First-principles data

When a sheet of HfSeTe (cell parameters taken from WSeTe) is calculated with HSE06 (remark: doubtful: this k-mesh is coarse for a metal), the vacuum work function is 4.5 eV.
We ran PBEsol on a sheet of WMoReS6 (+1.2% in-plane uniaxial strain perpendicular to the shortest lattice vector) and found that its vacuum work function is 4.2 eV.
When a sheet of VZrS2Se2 is calculated with PW91, the vacuum work function is 5.7 eV.
We ran MS2 on a sheet of WReS3Se (+3% in-plane uniaxial strain perpendicular to the shortest lattice vector) (remark: doubtful) and found that its vacuum work function is 4.7 eV.
When a sheet of NbSnSe2Te2 (in-plane ε_xx = ε_yy = +4.8%) is calculated with MS2 (remark: doubtful), the vacuum work function is 5.2 eV.
When a sheet of NbSSe is calculated with LDA, the vacuum work function is 6.0 eV.
When a sheet of Mo2ReS3Se3 is calculated with LDA+SOC (remark: doubtful), the vacuum work function is 4.4 eV.
When a sheet of WAsBr (in-plane ε_xx = ε_yy = -1%) is calculated with LDA, the vacuum work function is 4.7 eV.
We ran PBEsol on a sheet of Hf2TiSe6 (-2% in-plane uniaxial strain perpendicular to the shortest lattice vector) and found that its vacuum work function is 5.3 eV.
When a sheet of PbNb2S6 is calculated with PBE, the vacuum work function is 5.9 eV.
We ran PBEsol on a sheet of Hf2S2SeTe (-1.2% biaxial strain in its plane) (remark: doubtful) and found that its vacuum work function is 5.0 eV.
We ran PBEsol on a sheet of ordered W0.5Mo0.5O3 (in-plane ε_xx = ε_yy = +1%) (remark: doubtful) and found that its vacuum work function is 8.4 eV.